Simulation summary

| Crystal | Space group | System | Functional | Remark | Result |
|---|---|---|---|---|---|
| HfSnSSe3 | No. 156 | +2% biaxial strain in (0001), no Poisson relaxation | LDA | - | electron effective mass m* 0.42 m₀ |
| hexagonal close-packed metallic rhodium | - | - | r²SCAN | - | N(E) within ~0.2 eV of EF 1.613 states/eV per atom; average electron speed at the Fermi level 4.169 10⁵ m/s |
| titanium orthosilicate | No. 216 | shear strain of +1.2% between the [110] and [001] directions | PBE | - | elastic strain energy 0.301 meV per atom; τ 0.413 GPa |
| Li4Br3Cl | No. 221 | shear strain of +2.25% between the [001] and [110] directions | r²SCAN | - | harmonic mean of the directional hole effective masses 0.981 m₀; elastic strain energy 0.721 meV per atom; τ 0.493 GPa |
| Sr2NbZrO6 | I4/m | - | MACE-MPA-0 (machine-learned potential) | - | heat of formation -3.14 eV/atom |
| GaAlAsSb | No. 156 | - | HSE06 | - | theoretical bandgap 0.00 eV |
| Sn3GeO8 | C2/m | +4.5% biaxial strain in the (010) plane | PBEsol | - | length of lattice vector a 9.731 angstrom; unit cell dimension b 6.118 angstrom; c 4.923 angstrom; crystal density 6.309 g cm⁻³; mean NN distance 1.993 angstrom; shortest Sn–neighbor distance in the first coordination shell 2.037 angstrom |
| HfSi5N8 | No. 6 | - | rev-vdW-DF2 | - | theoretical smallest valence-to-conduction band gap at the same k-point 2.949 eV |
| CoNi2Si6 | No. 164 | under uniaxial strain of +2.4% in the [0001] direction | SevenNet-0 (machine-learned potential) | - | cell volume per atom 13.2 Å3/atom |
| hcp nickel | - | under uniaxial strain of -0.8% in the [1-100] direction | MACE-MPA-0 (machine-learned potential) | - | elastic strain energy 0.517 meV per atom; uniaxial stress σ (positive in tension) -1.901 GPa |
| Au2PdIn | No. 47 | - | PBE | - | bulk modulus B0 135 GPa |
| Li6Ni2Tl3 | No. 166 | - | PBE | - | total magnetic moment per atom 0.00 μB per atom |
| LuAl5 | No. 191 | - | MACE-MPA-0 (machine-learned potential) | without LO-TO splitting | highest Γ-point phonon frequency 381 cm-1 |
| LaYAl2O6 | No. 6 | - | PBE | - | electron effective mass m* 0.50 m₀ |
| GeSi11 | No. 25 | - | PBE0@PBE | - | theoretical bandgap 1.76 eV |
| dinickel germanide | No. 194 | pressure: 10 GPa | vdW-DF-cx | doubtful: the average over energy may be far from the value at the Fermi level itself, and can even change the other way | N(E) within ~0.2 eV of EF 0.593 states/eV per atom |